Computed values

- rhombohedral polonium (R-3m), neutral vacancy, 32-atom supercell, elemental reference states: PBEsol formation enthalpy 0.60 eV
- orthorhombic LaMg2Pd (Cmcm): LAK (remark: doubtful: it includes the strain energy of another functional's geometry) heat of formation -0.52 eV per atom